Calculated properties

Mg3ZnO4 in Cmmm, #65 | PBE | lowest optical phonon frequency at Γ (imaginary shown as negative) 151.7 cm^-1
TiCr3Al2C2 in P3m1, #156, uniaxially strained by +1% along [11-20] | PBEsol | calculated band-gap energy 0.0 eV